Computed values

PBE0@PBE gives a sheet of BaSnF4 (P4/nmm) (1 layer) an EA of 0.88 eV.
PBEsol predicts that a (110)-oriented surface of zincblende Si0.5Ge0.5 (H-terminated 5.9 Å slab) has an EA of 3.25 eV.
HSE06@PBE gives a (110)-oriented surface of tetragonal silica (I-4) (12.5 Å slab) an EA of 3.89 eV. As measured, SiO2 (phase not stated) has an electron affinity of 0.9 eV.
HSE06 predicts that a (100)-oriented surface of orthorhombic ordered ZnS0.6Se0.2Te0.2 (Imm2) (7.9 Å slab) has an EA of 3.15 eV.